| compound | system | method | remark | result |
|---|---|---|---|---|
| isolated neutral Br–Sb atom pair | lowest electronic state found, spin-unrestricted | scalar-relativistic Hartree-Fock | unlike r2SCAN's | 2M_S at R = 0.6 Å 2 |
| an isolated pair of neutral B and Mn atoms | lowest electronic state found, spin-unrestricted | scalar-relativistic CCSD(T) | less sure, as one determinant describes the pair poorly; unlike r2SCAN's | 2M_S at R = 1.5 Å 2 |
| an isolated pair of neutral As and Cs atoms | lowest electronic state found, spin-unrestricted | scalar-relativistic r²SCAN | spin-contaminated, so the true ground state's may differ | 2M_S at R = 0.45 Å 0.00 |
| isolated neutral B–S atom pair | lowest electronic state found, spin-unrestricted | scalar-relativistic r²SCAN | - | 2M_S at R = 1.3 Å 1; 2M_S at R = 1.4 Å 1 |